low-density amorphous InGaZnO4 (5.53 g/cm³), Zn atom (bonded to 5 O at 1.92 to 2.30 Å), non-defective cell, melt-quench realization 5; LAK on r2SCAN geometries (remark: such values missed their lab check; a learned potential made the glass); C_Q (e²qQ/h) of ⁶⁷Zn: 16.8 MHz
rutile tin dioxide, carbon substitutional on oxygen (C_O), ground-state configuration in each charge state; DD-r2SCAN (remark: not checked against measurements); minimum eigenvalue of the elastic dipole tensor P(q = +2), electron chemical potential at the VBM (positive for a defect that expands the host): 0.7 eV; intermediate principal value of the elastic dipole tensor (positive = expansive) for charge state +2, Fermi level at the VBM: 7.6 eV; maximum eigenvalue of the elastic dipole tensor Pij for q = +2 and EF = E_VBM (positive = expansive): 21.2 eV
gas-phase reaction AlH2(OiPr) → AlH2 + OiPr; ωB97M(2)//PBE0-D3(BJ) (remark: not checked against measurements); bond dissociation enthalpy at 298 K: 493.4 kJ mol⁻¹
second intermediate in the aqueous cleavage of the Si-N bond of SiF-NH at a corner of the cage Si4(NH)6, whose other corners bear H (a cluster model of silicon nitride) by water, 3 further explicit waters, in pure water, associative path; at this point: adduct; ωB97M-V/SMD//B3LYP-D4; Wiberg bond index of the Si–N bond to the leaving group: 0.37; IAO-derived charge of the silicon center: 1.81 e; IAO charge on the leaving N: -0.95 e; Si-O Wiberg bond order (new bond): 0.72
hydroxylated monoclinic HfO2(-111), with 2.3 terminal OH and 2.3 bridging OH per nm², surface O atom (bonded to 3 Hf, and to Hf of the adsorbate; 1.3 Å below the adsorbate-free surface's top heavy atom) beside the adsorbed product of the step O-Hf(NMe2)3* + H2O → O-Hf(NMe2)2(OH)* + HNMe2 (earlier: Hf(NMe2)4 binds at O-H and loses NMe2 as HNMe2), coverage 0.76 per nm²; r2SCAN+rVV10 (remark: the product may have lower forms); smallest bond length d(O–Hf): 2.21 Å; distance from O to its farthest bonded Hf neighbor: 2.29 Å; surface–adsorbate O–Hf bond length: 2.15 Å
the reaction RhCp(CO)2* + O* → RhCp(CO)* + CO2* on Rh(111); optB88-vdW//rev-vdW-DF2 (remark: the same calculation in rev-vdW-DF2 missed its lab check; a lower path, on which other bonds change too, may exist); activation barrier with respect to the separately adsorbed reactants: 1.33 eV
clean (001) surface of C54-type TiSi2, (1,3-cyclohexadiene)(p-cymene)ruthenium adsorbed, 1.57 nm² supercell, gas pressure 10 Pa; transition-state theory on optB88-vdW//r2SCAN+rVV10 (remark: not checked against measurements; the adsorbed molecule has a nearly broken bond; the slab has a lower form); common logarithm of the fraction of sites occupied by the intact molecule at equilibrium at 250 °C, disregarding reactions: 0.0
amorphous SiO2 surface with an OH density of 4.1 nm⁻², reaction O-[C3H9Si]* + Mo(NtBu)2(NMe2)2 → O-Mo(NtBu)2(NMe2)* + [C3H9Si]NMe2 (Mo(NtBu)2(NMe2)2 = bis(tert-butylimido)bis(dimethylamido)molybdenum) at a full inhibitor layer of (dimethylamino)trimethylsilane (bound by SiMe3(NMe2) + H* → SiC3H9* + C2H7N; 2.8 per nm²), 1.45 nm² supercell, gas pressure 10 Pa; transition-state theory on ωB97M-V//r2SCAN+rVV10 (remark: not checked against measurements; from a constrained structure, not a true saddle; one patch of a glass that a learned potential made; the slab has a lower form; with estimated vibrations); log10 of the rate constant from the adsorbed state in s⁻¹ at 250 °C: -15.4
plasma-free ALD of Ir metal on Ir(111) by successive pulses of IrCl(CO)3, O3 and H2, doses: 10 Pa for 2 s then 100 Pa for 10 s then 100 Pa for 10 s, with 5 s purges; a mean-field microkinetic model on RPBE//rev-vdW-DF2 (worse than guessing on published processes) (remark: this model missed its lab check; the model has no sink for the precursor's carbon, so any that stays limits growth; unlimited, CVD-like growth from an endless supply of gas; may be a numerical spike); net Ir GPC at 200 °C: 0.21 atoms/nm²
amorphous In-Ga-Zn oxide (In:Ga:Zn = 1:3:2), O atom (bonded to 1 In, 1 Ga and 2 Zn at 1.93 to 2.32 Å), defect-free, quenched sample 1; r2SCAN with semicore states (remark: such values missed their lab check; a learned potential made the glass); ¹⁷O quadrupolar coupling constant C_Q: -4.35 MHz
MAX-phase Mo2GaC, r2SCAN lattice parameters and atomic positions; r²SCAN; ρ₀λ product along a (constant mean free path approximation): 7.67 ×10⁻¹⁶ Ω m²; product of bulk resistivity and electron mean free path for current along c, with constant mean free path: 16.6 ×10⁻¹⁶ Ω m²; resistivity scaling figure of merit ρλ (constant-λ approximation, from orientation-averaged σ): 9.35 ×10⁻¹⁶ Ω m²
reaction Ru(CH2CHCHCH2)(PhEt)(g) → Ru(s) + PhEt(g) + CH2CHCHCH2(g), PhEt: ethylbenzene; ωB97M(2) with measured sublimation enthalpies (remark: the same calculation in ωB97M-V missed its lab check); ΔHr at 298 K: -0.17 eV
amorphous indium gallium zinc oxide with an atomic ratio of In:Ga:Zn = 5:1:6, O atom (neighbours Zn at 1.96 Å (which has 4 O), In at 2.02 Å (4 O), In at 2.12 Å (5 O)), quenched structure 3, no defects, broadening of 1 eV, energy axis shifted so the ZnO peak matches experiment; r2SCAN with a full core hole (remark: not checked against measurements; a learned potential made the glass); cross section at the 1st of 4 maxima in the O K-edge NEXAFS spectrum: 1.02 Mb; maximum cross-section σ_max of O K-edge absorption peak 2 of 4: 0.55 Mb; peak absorption cross section σ_peak at the oxygen K edge (3rd peak out of 4): 0.64 Mb; absolute height of the 4th of 4 oxygen K-edge XAS peaks: 0.64 Mb
surface reaction MoCl5_ads → MoCl4_ads + Cl_ads on Mo(110) with 10.7 × 10¹⁴ cm⁻² of preadsorbed H, 1.12 nm² surface supercell; harmonic transition-state theory on r2SCAN+rVV10//rev-vdW-DF2 (remark: the same calculation in rev-vdW-DF2 missed its lab check on clean surfaces' barriers; the saddle has no imaginary mode on a rigid slab; the layer rearranges into a higher form than its reference, and a lower one may exist; may be too fast, as any rise to the separated fragments isn't counted); log10 of the reactive sticking probability at 300 °C, assuming no blocking by the layer: 0.0
monoclinic (P21/c) HfO2 with Ba on 9.38% of the cation sites and compensating vacancies on 4.69% of the O sites, stress-free, one quasi-random Hf29Ba3O61 cell; r²SCAN (remark: not checked against measurements); average high-frequency dielectric constant ε∞: 4.48
bare W(110) versus amorphous Si3N4 with 4.3 F and 4.3 NH per nm², initial uptake of tetrakis(dimethylamido)hafnium after the inhibitor aniline (100 Pa; a full layer wherever it stays), precursor at 10 Pa; transition-state theory on optB88-vdW//r2SCAN+rVV10 (no better than guessing on published processes) (remark: r2SCAN+rVV10 missed its lab check on sticking probabilities; first steps on ideal surfaces, not a film's selectivity; one patch of a glass that a learned potential made; the limits are for a further step that takes 1 s or no time; the slab has a lower form; this approach missed its lab check on selectivity; uptake on W(110) is rough); lower limit of log10 of the uptake rate on W(110) over that on fluorinated Si3N4 (250 °C): -5.3; lower limit of log10 of the uptake rate on W(110) over that on fluorinated Si3N4 (350 °C): -5.1; upper limit of log10 of the uptake rate on W(110) over that on fluorinated Si3N4 (250 °C): -3.5; upper limit of log10 of the uptake rate on W(110) over that on fluorinated Si3N4 (350 °C): -3.0